Simulation summary

Within MGGAC, tetragonal Al5 As3 P2 [I-4m2] (remark: doubtful) is found to have an electron effective mass of 0.34 mₑ.
rhombohedral Ag1 Ba1 Br6 Ca1 Na1 [R3] was studied in PBEsol, where its bulk modulus equals 23 GPa.
Within r2SCAN, tetragonal Lu1 Mg1 N1 O1 [P4/mmm] (ε_biax = +2% in the (110) plane) is found to have a strain perpendicular to the (110) plane of -0.997 %.
Within PBEsol+DMFT, orthorhombic As1 Mg2 Ni4 P3 [Amm2] is found to have a highest long-lived on-site d-electron moment in the paramagnetic (PM) phase of 0.041 μ_B, a max. d-shell μ_inst of 0.956 μ_B and an effective mass enhancement of 1.183.
KBO2 [I-42d] was studied in DSH, where its theoretical band gap equals 10.4 eV.
monoclinic Al1 Cu4 Ga1 S6 [Cm] was studied in MS0, where its DOS within ~0.4 eV of E_F equals 0.518 states/eV per atom.
Within r2SCAN, CaAl2Te4 [Cccm] is found to have a V/N of 32 Å³/atom.
Within r2SCAN, Tl2SbBi [I-42d] is found to have a V/N of 39 Å³/atom.
NiCu2Zn3 [P4/mmm] was studied in HSE06, where its theoretical band gap equals 0.0 eV.
Within OFR2, trigonal C2 Hf1 Si1 [P3m1] is found to have a theoretical band gap of 1.3 eV.
Within optB88-vdW, NiCu2 [I4/mmm] is found to have a V/N of 11 Å³/atom.
Within SOGGA, tetragonal Ba4 Ge3 O10 [I4/mmm] is found to have a V/N of 13 Å³/atom.